Q: What does r2SCAN+U give for Sr2Ca3V3O13 (P-3)?
A: The ρ_calc is 3.69 g/cm³ and the E_compound − E_competing phases is 12 meV per atom.

Q: What does r2SCAN+rVV10 give for Mg2Al2Te2Se3 (P-3m1)?
A: The ρ_calc is 4.22 g/cm³, the E_compound − E_competing phases is 3 meV per atom and the E_coh per atom is 3.73 eV/atom.

Q: What does r²SCAN give for CaLaAl2Si2 (P-6m2)?
A: The ρ_calc is 3.52 g/cm³, the E_compound − E_competing phases is 24 meV per atom, the E_coh per atom is 4.33 eV/atom and the density of states at the Fermi energy is 0.40 per eV per atom.

Q: What does r²SCAN give for Ca3Ga2Hf2SiO12 (I41/acd)?
A: The ρ_calc is 5.64 g/cm³, the E_compound − E_competing phases is -35 meV per atom and the E_coh per atom is 6.37 eV/atom.

Task: estimate the r²SCAN result for SrLa3Cr2Ru2O12 (P1).
Answer: ρ_calc 6.90 g/cm³, E_compound − E_competing phases 25 meV per atom, E_coh per atom 6.05 eV/atom and density of states at the Fermi energy 0.32 per eV per atom

Task: estimate the r²SCAN result for LaTiN2 (Pmmn).
Answer: ρ_calc 6.37 g/cm³, E_coh per atom 6.26 eV/atom and density of states at the Fermi energy 0.386 per eV per atom

Q: What does r²SCAN give for Ni2ZnGaGe2 (R3m)?
A: The ρ_calc is 7.46 g/cm³, the E_coh per atom is 3.77 eV/atom and the density of states at the Fermi energy is 0.359 per eV per atom.

Q: What does r²SCAN give for Ti2Sb2O (I4/mmm)?
A: The ρ_calc is 5.56 g/cm³, the E_compound − E_competing phases is 172 meV per atom, the E_coh per atom is 4.66 eV/atom and the density of states at the Fermi energy is 0.65 per eV per atom.